{"formula": "CuMg3SbF5", "sg": "No. 1", "xc": "r²SCAN+rVV10", "magnetic moment [μB/atom]": 0.00}
{"formula": "Y2Ni2O5", "sg": "No. 11", "xc": "r²SCAN+U", "magnetic moment [μB/atom]": 0.00}
{"formula": "Ti4Ta7Mn", "sg": "No. 123", "xc": "PBEsol", "magnetic moment [μB/atom]": 0.00}
{"formula": "La2VTe4", "sg": "No. 12", "xc": "r²SCAN+rVV10", "remark": "the magnetic order is undecided", "magnetic moment [μB/atom]": 0.00}
{"formula": "monoclinic TlGaSe2", "xc": "r2SCAN", "magnetic moment [μB/atom]": 0.00}
{"formula": "MnHf2TaN5", "sg": "No. 12", "xc": "r2SCAN", "magnetic moment [μB/atom]": 0.00}
{"formula": "NaRuO2F2", "sg": "No. 121", "xc": "r2SCAN", "magnetic moment [μB/atom]": 0.00}
{"formula": "Na2HgZnBr4", "sg": "No. 121", "xc": "r2SCAN", "magnetic moment [μB/atom]": 0.00}
{"formula": "Y12Fe2Ni2GaPb", "sg": "No. 71", "xc": "r2SCAN", "magnetic moment [μB/atom]": 0.00}
{"formula": "Y5B", "sg": "No. 63", "xc": "r2SCAN", "magnetic moment [μB/atom]": 0.00}
{"formula": "SrMg4O5", "sg": "No. 166", "xc": "r2SCAN", "magnetic moment [μB/atom]": 0.00}
{"formula": "TmPt5", "sg": "No. 216", "xc": "r2SCAN", "remark": "4f moments left out", "magnetic moment [μB/atom]": 0.00}